- gas-phase reaction Ru(CO)4(PMe3) → Ru(CO)4 + PMe3: a collision-limit estimate on PBE0-D3(BJ) (remark: not checked against measurements) log10 of an upper bound on the high-pressure rate constant in s⁻¹ (200 °C) -2.5, log10 of an upper bound on the high-pressure rate constant in s⁻¹ (300 °C) 1.4, log10 of an upper bound on the high-pressure rate constant in s⁻¹ (400 °C) 4.1
- the gas-phase reaction ZnMe(CF3) → Zn(CF3) + Me: a collision-limit estimate on ωB97M(2)//PBE0-D3(BJ) (remark: not checked against measurements) log10 of an upper bound on the high-pressure rate constant in s⁻¹ (200 °C) -17.2, log10 of an upper bound on the high-pressure rate constant in s⁻¹ (300 °C) -11.1, log10 of an upper bound on the high-pressure rate constant in s⁻¹ (400 °C) -6.7
- the gas-phase reaction AlH2(tBu) → AlH2 + tBu: a collision-limit estimate on CCSD(T)//PBE0-D3(BJ) (remark: not checked against measurements) log10 of an upper bound on the high-pressure rate constant in s⁻¹ (200 °C) -13.2, log10 of an upper bound on the high-pressure rate constant in s⁻¹ (300 °C) -7.7, log10 of an upper bound on the high-pressure rate constant in s⁻¹ (400 °C) -3.8
- gas-phase reaction MgFCl → MgCl + F: a collision-limit estimate on ωB97M-V//PBE0-D3(BJ) (remark: not checked against measurements) log10 of an upper bound on the high-pressure rate constant in s⁻¹ (200 °C) -47.4, log10 of an upper bound on the high-pressure rate constant in s⁻¹ (300 °C) -36.2, log10 of an upper bound on the high-pressure rate constant in s⁻¹ (400 °C) -28.4
- gas-phase reaction VCp2 → VCp + Cp: a collision-limit estimate on ωB97M(2)//PBE0-D3(BJ) (remark: not checked against measurements) log10 of an upper bound on the high-pressure rate constant in s⁻¹ (200 °C) -35.5, log10 of an upper bound on the high-pressure rate constant in s⁻¹ (300 °C) -25.7, log10 of an upper bound on the high-pressure rate constant in s⁻¹ (400 °C) -18.8
- gas-phase reaction TeCl(NCO) → TeCl + NCO: a collision-limit estimate on CCSD(T)//PBE0-D3(BJ) (remark: not checked against measurements; spin-orbit coupling is treated only roughly) log10 of an upper bound on the high-pressure rate constant in s⁻¹ (200 °C) -9.7, log10 of an upper bound on the high-pressure rate constant in s⁻¹ (300 °C) -5.0, log10 of an upper bound on the high-pressure rate constant in s⁻¹ (400 °C) -1.8
- the gas-phase reaction GeH3(NEtMe) → GeH3 + NEtMe: a collision-limit estimate on PBE0-D3(BJ) (remark: not checked against measurements) log10 of an upper bound on the high-pressure rate constant in s⁻¹ (200 °C) -11.9, log10 of an upper bound on the high-pressure rate constant in s⁻¹ (300 °C) -6.6, log10 of an upper bound on the high-pressure rate constant in s⁻¹ (400 °C) -2.9
- gas-phase reaction BF3(py) → BF3 + pyridine, py: pyridine: a collision-limit estimate on CCSD(T)//PBE0-D3(BJ) (remark: not checked against measurements) log10 of an upper bound on the high-pressure rate constant in s⁻¹ (200 °C) 6.8, log10 of an upper bound on the high-pressure rate constant in s⁻¹ (300 °C) 8.7, log10 of an upper bound on the high-pressure rate constant in s⁻¹ (400 °C) 10.0
- gas-phase reaction Ag(hfac)(SMe2) → Ag(hfac) + Me2S, hfac: hexafluoroacetylacetonato: a collision-limit estimate on CCSD(T)//PBE0-D3(BJ) (remark: not checked against measurements) log10 of an upper bound on the high-pressure rate constant in s⁻¹ (200 °C) 5.0, log10 of an upper bound on the high-pressure rate constant in s⁻¹ (300 °C) 7.4, log10 of an upper bound on the high-pressure rate constant in s⁻¹ (400 °C) 9.0
- the gas-phase reaction Zn(dmap)2 → Zn(dmap) + dmap, dmap: 1-dimethylamino-2-propoxo: a collision-limit estimate on ωB97M(2)//PBE0-D3(BJ) (remark: not checked against measurements) log10 of an upper bound on the high-pressure rate constant in s⁻¹ (200 °C) -25.3, log10 of an upper bound on the high-pressure rate constant in s⁻¹ (300 °C) -17.1, log10 of an upper bound on the high-pressure rate constant in s⁻¹ (400 °C) -11.3
- gas-phase reaction FeCpEt(CO)2 → FeCpEt(CO) + CO: a collision-limit estimate on PBE0-D3(BJ) (remark: not checked against measurements; a ground state's spin is unsure) log10 of an upper bound on the high-pressure rate constant in s⁻¹ (200 °C) 2.5, log10 of an upper bound on the high-pressure rate constant in s⁻¹ (300 °C) 5.2, log10 of an upper bound on the high-pressure rate constant in s⁻¹ (400 °C) 7.0
- the gas-phase reaction Sb(iBu)Cl2 → SbCl2 + iBu: a collision-limit estimate on CCSD(T)//PBE0-D3(BJ) (remark: not checked against measurements) log10 of an upper bound on the high-pressure rate constant in s⁻¹ (200 °C) -7.2, log10 of an upper bound on the high-pressure rate constant in s⁻¹ (300 °C) -2.5, log10 of an upper bound on the high-pressure rate constant in s⁻¹ (400 °C) 0.9